| Compound | Symmetry | System | Theory | Remark | Result | experimental value |
|---|---|---|---|---|---|---|
| CO2-III | Cmce | - | HSE06+D3 | - | ρ_calc 1.607 g/cm^3; mean nearest-neighbor separation 1.162 Å; c-axis length 6.555 Å; shortest interatomic distance involving C 1.162 Å | CO2 (cubic, Pa-3): density 1.56 g/cm³ (194 K) |
| RhCo3P | No. 221 | - | PBEsol | - | ρ_calc 7.805 g/cm^3; mean nearest-neighbor separation 2.189 Å; a-axis lattice constant 4.043 Å; average P-site bond length (6 nearest neighbors) 2.022 Å | - |
| fcc Ar | Fm-3m | - | HSE06+D3 | - | ρ_calc 1.520 g/cm^3; mean nearest-neighbor separation 3.952 Å; a-axis lattice constant 5.588 Å; average Ar-site bond length (12 nearest neighbors) 3.952 Å | density 1636 kg/m³, or 1.636 g/cm³ (solid), a = 5.311 Å (fcc, 40 K) |
| Ag3Pd3Sn2 | No. 160 | - | r2SCAN | - | ρ_calc 10.60 g/cm^3; mean nearest-neighbor separation 2.780 Å; a-axis lattice constant 4.598 Å; c-axis length 22.60 Å; Pd-site bond distance averaged over the first neighbor shell 2.958 Å | - |
| CuOI | Pna21 | - | r2SCAN+D3(BJ) | - | ρ_calc 4.562 g/cm^3; mean nearest-neighbor separation 2.098 Å; a-axis lattice constant 11.24 Å; unit cell dimension b 6.589 Å; I-site bond distance averaged over the first neighbor shell 2.607 Å | - |
| Li4WO5 | No. 79 | - | HSE06 | - | ρ_calc 5.430 g/cm^3; mean nearest-neighbor separation 1.901 Å; a-axis lattice constant 6.601 Å; c-axis length 4.093 Å; average Li-site bond length (6 nearest neighbors) 2.122 Å | - |
| In4PN2Sb | No. 82 | - | r2SCAN | - | ρ_calc 6.105 g/cm^3; mean nearest-neighbor separation 2.322 Å; a-axis lattice constant 5.663 Å; c-axis length 10.86 Å; average N-site bond length (4 nearest neighbors) 2.209 Å | - |
| CuSnBi2 | I-42d | - | r2SCAN | - | ρ_calc 7.661 g/cm^3; mean nearest-neighbor separation 2.692 Å; a-axis lattice constant 6.406 Å; c-axis length 12.68 Å; average Cu-site bond length (4 nearest neighbors) 2.609 Å | - |
| HfTe3 | P4/nmm | - | r2SCAN | - | ρ_calc 8.057 g/cm^3; mean nearest-neighbor separation 2.944 Å; a-axis lattice constant 4.092 Å; c-axis length 13.82 Å; average Hf-site bond length (6 nearest neighbors) 2.953 Å | - |
| Cu6SiO8 | F-43m | - | HSE06 | - | ρ_calc 4.075 g/cm^3; mean nearest-neighbor separation 1.813 Å; a-axis lattice constant 9.568 Å; average Cu-site bond length (2 nearest neighbors) 1.901 Å | - |
| Ga3Al5N7Sb | P3m1 | - | r2SCAN | - | ρ_calc 4.576 g/cm^3; mean nearest-neighbor separation 1.951 Å; a-axis lattice constant 3.131 Å; c-axis length 24.10 Å; average Sb-site bond length (4 nearest neighbors) 3.024 Å | - |
| Ga2TeS | No. 187 | P3m1 order with 0% unlike pairs | HSE06+D3 | - | ρ_calc 4.732 g/cm^3; mean nearest-neighbor separation 2.464 Å; a-axis lattice constant 3.838 Å; c-axis length 32.91 Å | - |
| CaCu2ZnO4 | No. 47 | - | rev-vdW-DF2 | - | ρ_calc 4.953 g/cm^3; mean nearest-neighbor separation 2.018 Å; a-axis lattice constant 3.270 Å; unit cell dimension b 5.497 Å; c-axis length 5.530 Å; average Ca-site bond length (8 nearest neighbors) 2.519 Å | - |
| Lu5Se4P | No. 139 | - | r2SCAN | - | ρ_calc 9.247 g/cm^3; mean nearest-neighbor separation 2.737 Å; a-axis lattice constant 3.916 Å; c-axis length 28.61 Å; average P-site bond length (6 nearest neighbors) 2.714 Å | - |
| MnCoBi3 | No. 65 | - | r2SCAN | - | ρ_calc 9.962 g/cm^3; mean nearest-neighbor separation 2.699 Å; a-axis lattice constant 8.750 Å; unit cell dimension b 14.05 Å; c-axis length 4.018 Å; average Co-site bond length (9 nearest neighbors) 2.718 Å | - |
| HfAgCuAl | No. 216 | - | r2SCAN | - | ρ_calc 9.696 g/cm^3; mean nearest-neighbor separation 2.757 Å; a-axis lattice constant 6.368 Å; average Hf-site bond length (8 nearest neighbors) 2.757 Å | - |
| ScTlTe3 | No. 36 | - | r2SCAN+D3(BJ) | - | ρ_calc 6.292 g/cm^3; mean nearest-neighbor separation 2.867 Å; a-axis lattice constant 4.316 Å; unit cell dimension b 21.69 Å; c-axis length 7.130 Å; average Tl-site bond length (4 nearest neighbors) 2.877 Å | - |
| MgCdZnSe2S | No. 1 | P1 order with 50% unlike pairs | HSE06 | - | ρ_calc 4.369 g/cm^3; mean nearest-neighbor separation 2.471 Å; a-axis lattice constant 8.229 Å; unit cell dimension b 8.229 Å; c-axis length 9.272 Å | - |
| Ag4Pt4Bi | No. 139 | - | r2SCAN | - | ρ_calc 15.21 g/cm^3; mean nearest-neighbor separation 2.785 Å; a-axis lattice constant 8.585 Å; c-axis length 4.208 Å; average Pt-site bond length (12 nearest neighbors) 2.875 Å | - |
| AgGaSeSO8 | C2/m | C2/m order with 100% unlike pairs | r2SCAN | - | ρ_calc 4.482 g/cm^3; mean nearest-neighbor separation 1.661 Å; a-axis lattice constant 16.35 Å; unit cell dimension b 5.279 Å; c-axis length 8.056 Å; interaxial angle β in the conventional cell 117.4 deg | - |
| Fe3In2B2 | No. 65 | spins alternating (001) planes | PBEsol | - | ρ_calc 8.499 g/cm^3; mean nearest-neighbor separation 2.221 Å | - |
| In2Sc3BN6 | No. 6 | - | r2SCAN | - | ρ_calc 5.424 g/cm^3; mean nearest-neighbor separation 1.974 Å; a-axis lattice constant 5.723 Å; unit cell dimension b 3.133 Å; c-axis length 7.864 Å; interaxial angle β in the conventional cell 94.22 deg | - |
| Mn6Cu2In | No. 71 | - | r2SCAN | not the ground state; doubtful | ρ_calc 8.930 g/cm^3; mean nearest-neighbor separation 2.338 Å; a-axis lattice constant 3.459 Å; unit cell dimension b 7.722 Å; c-axis length 7.957 Å; average Mn-site bond length (12 nearest neighbors) 2.558 Å | - |
| AgAuCdSiSe4 | No. 82 | - | PBEsol | - | ρ_calc 6.340 g/cm^3; mean nearest-neighbor separation 2.424 Å; a-axis lattice constant 5.836 Å; c-axis length 11.71 Å; average Au-site bond length (4 nearest neighbors) 2.571 Å | - |